Crystal	Symmetry	Case	Functional	Remark	Result
AsGa6In2PSb6	No. 44	-	MS0	doubtful: it includes the strain energy of another functional's geometry	energy of formation -0.16 eV/atom
As2CuO2Y2Zn	No. 115	neutral As vacancy (V_As), 32-atom supercell	r²SCAN	-	density of states within about 0.4 eV of the Fermi level 0.202 states/eV per atom
ordered PbS0.25Se0.75	No. 12	-	HSE	-	volume 28.6 Å³/atom
Ag2Mg6Pt(10-10) surface	No. 164	12.2 Å thick film	r²SCAN	doubtful	density of states within about 0.2 eV of the Fermi level 0.293 states/eV per atom
ordered Mg0.5Hg0.5Te(11-20) surface	No. 156	9.2 Å thick film	rev-vdW-DF2	-	ionization energy 5.55 eV
CoRh5(10-10) surface	No. 164	6.9 Å thick film	HSE	doubtful	work function 4.63 eV
Mn2O6SbV	No. 14	-	r²SCAN	not the ground state	energy of formation -1.98 eV/atom
TiSi2-type Al2Ru	-	Li at the Al position (Li_Al), on 1 of 16 sublattice sites	r²SCAN	-	lattice constant a 4.662 Å; lattice constant b 7.945 Å; lattice constant c 8.863 Å; mean distance from the doped site to its 10 nearest neighbours 2.632 Å; change in volume per atom -0.477 %
BiMg8(100) surface	No. 139	9.7 Å thick film	r²SCAN	-	density of states within about 0.2 eV of the Fermi level 0.418 states/eV per atom
F6NbPb(110) surface	No. 225	9.4 Å thick film	r²SCAN	-	mean distance to the nearest neighbour 2.012 Å; distance between the film's outermost nuclei 8.626 Å; shortest distance between two atoms 1.874 Å
SbTi5(100) surface	No. 65	12.0 Å thick film	r²SCAN	-	surface energy 1.70 J/m2
Zr6RhSb2	P31m	neutral H interstitial, 27-atom cell, from the pure elements	r²SCAN	-	defect formation energy -0.61 eV
S2SnTe2Zr	-	isolated sheet	GGA-PBEsol	-	calculated band gap 0.00 eV
GaNiYb(001) surface	No. 62	7.3 Å thick film	GGA-PBEsol	-	work function 2.96 eV
AgAs2K2LiRb2	No. 2	-	HSE	doubtful: it includes the strain energy of another functional's geometry	energy of formation -0.47 eV/atom
C5Nb2Ta2Ti	No. 160	neutral C vacancy (V_C) (next to 3 Nb and 3 Ti), supercell size: 40 atoms, reference: pure elements	SOGGA	doubtful: it includes the strain energy of another functional's geometry	defect formation energy 0.64 eV
Al2GaInN4(010) surface	No. 12	6.0 Å thick film	HISS	-	calculated band gap 1.15 eV
AsC2Hf4In(11-20) surface	No. 187	6.7 Å thick film	HSE	-	density of states within about 0.2 eV of the Fermi level 0.446 states/eV per atom
GeS4Sc6Sn	No. 12	-	GGA-PBEsol	-	energy of formation -1.56 eV/atom
Nb3Ru4Cu	I4/mmm	-	r²SCAN	-	lattice constant a 4.423 Å; lattice constant c 12.29 Å
RbAgBr3	I4/m	neutral Br vacancy (4-fold site), 30-atom cell, from the pure elements	HSE	doubtful: it includes the strain energy of another functional's geometry	defect formation energy 0.31 eV
ordered Ba0.25Sr0.75O2	No. 69	-	r²SCAN	-	energy of formation -2.10 eV/atom
wurtzite ZnO	P63mc	Nb substituting for Zn, 1 in 18	vdW-DF-cx+U+SOC	doubtful: the moment doesn't fit the electron count, so bands are partly filled on this k-mesh	net spin moment of the cell 1.885 μB; largest spin moment on one atom 1.307 μB; largest orbital moment on one atom, in size 0.084 μB
CN3Nb2Ti2	No. 123	neutral N-on-C antisite defect (N_C), supercell size: 32 atoms, reference: pure elements	PET-OMat-S (machine-learned potential)	-	defect formation energy -1.22 eV